First-principles data

r²SCAN predicts that NaSi2N3 in P31 has a G of 123 GPa and a Young's modulus of 306 GPa. r²SCAN predicts that the Y-Zr-Al compound YZr8Al3 in P4/mmm has a G of 50 GPa and a Young's modulus of 128 GPa. r²SCAN predicts that CsK3Ge9 (cesium potassium germanide) in I4mm has a G of 6 GPa and a Young's modulus of 16 GPa. GGA-PBEsol gives Hf2OsZn in Fm-3m a G of 62 GPa and a Young's modulus of 166 GPa. r2SCAN+rVV10 predicts that InSeS in P21/c has a G of 18 GPa and a Young's modulus of 47 GPa. r²SCAN predicts that Hf4Ta2AlC5 in P-62m has a G of 177 GPa and a Young's modulus of 421 GPa. r2SCAN+rVV10 gives WTe3O12 in R-3c a G of 116 GPa and a Young's modulus of 255 GPa. r²SCAN gives Nb8CoSi3 in P4/mcc a G of 117 GPa and a Young's modulus of 294 GPa. r²SCAN gives the Ti-Be compound Ti2Be in I4/mcm a G of 45 GPa and a Young's modulus of 121 GPa. GGA-PBEsol gives LaPtBeO in P4/nmm a G of 40 GPa and a Young's modulus of 105 GPa. r²SCAN gives the Y-Hf-Zr-Al compound YHfZr7Al3 in P21/m a G of 47 GPa and a Young's modulus of 120 GPa. r²SCAN predicts that spinel ZnIn2O4 in Fd-3m has a G of 64 GPa and a Young's modulus of 170 GPa.